{"formula": "molybdenum (Mo)", "sg": "Im-3m, #229", "case": "periodically ordered alloy containing 1 S_Mo per 16 Mo lattice sites, neutral Mo15S cell of symmetry P4mm, in tension along [100], other stresses relaxed", "xc": "r2SCAN", "remark": "the cell distorts with no load, and only one orientation of that was followed", "separation of the neighboring molybdenum atoms pulled apart most under tensile loading to 0% strain [angstrom]": 3.215, "separation of the neighboring molybdenum atoms pulled apart most under tensile loading to 1% strain [angstrom]": 3.253, "separation of the neighboring molybdenum atoms pulled apart most under tensile loading to 2.5% strain [angstrom]": 3.311, "separation of the neighboring molybdenum atoms pulled apart most under tensile loading to 5% strain [angstrom]": 3.409, "separation of the neighboring molybdenum atoms pulled apart most under tensile loading to 7.5% strain [angstrom]": 3.516, "separation of the neighboring molybdenum atoms pulled apart most under tensile loading to 10% strain [angstrom]": 3.645}